BeRh3Y (Pm-3m); r2SCAN; shear modulus: 78 GPa; modulus of elasticity: 202 GPa
AlMnSi (C2/c); r2SCAN; shear modulus: 125 GPa; modulus of elasticity: 308 GPa
InP6N11 (C2/m); r2SCAN+rVV10; magnetic moment: 0.0 μB/atom
Si3O5S (C2/m); HSE06; calculated bandgap energy: 5.7 eV
PbCaGeO4 (Pnma); r2SCAN+rVV10 (remark: with spin-orbit coupling); formation energy with respect to competing phases: 43 meV/atom
Al7GaSc4Lu4O24 (P-1); HSE06; enthalpy of formation: -3.3 eV/atom
LiMg4RhF12 (I41md); HSE06; calculated bandgap energy: 4.4 eV
Ga12IrCa4 (Im-3m); r2SCAN; density ρ: 6.07 g/cc; cohesive energy Ec: 3.35 eV/atom; D(EF): 0.496 per eV per atom